{"formula": "Ba2YTaF12", "sg": "C222", "case": "+2% [010] uniaxial strain", "xc": "HSE06@PBE", "calculated smallest direct gap [eV]": 7.316}
{"formula": "wurtzite GeC", "sg": "P63mc", "xc": "r²SCAN", "formation energy [eV per atom]": 0.3}